Task: estimate the r2SCAN+rVV10 result for a Hf<sub>2</sub>SiAs<sub>3</sub>(0 0 1) slab (P-4m2, No. 115).
Answer: specific surface energy 1.10 J/m2

Q: What does DFT-r2SCAN give for a Ti<sub>6</sub>Rh<sub>7</sub>Ga<sub>16</sub>(1 1 0) slab (Fm-3m, No. 225)?
A: The specific surface energy is 1.41 J/m2.

Task: estimate the DFT-r2SCAN result for the (100) surface of Pt3Si2 (Cmcm).
Answer: specific surface energy 1.28 J/m2

Q: What does DFT-r2SCAN give for the (131) surface of Zr5TaN6 (C2/m)?
A: The specific surface energy is 1.50 J/m2.